Calculated properties

Task: estimate the r2SCAN result for Lu2O2Te [Pnma].
Answer: energy of formation -2.96 eV/atom